{"formula": "MgTa2Pd9", "sg": "P4/mmm", "xc": "r2SCAN", "CIELAB lightness": 83, "a* value": -4, "CIELAB yellow-blue coordinate b*": 2, "C* (CIELAB color)": 4}
{"formula": "Sr5W2N7", "sg": "P-1", "xc": "r2SCAN", "shear modulus [GPa]": 35.2, "Young's modulus (Y) [GPa]": 91.2, "Poisson ratio": 0.30, "mass density [g/cc]": 5.94, "bulk modulus B [GPa]": 71.5, "elastic anisotropy index Aᵁ": 0.58}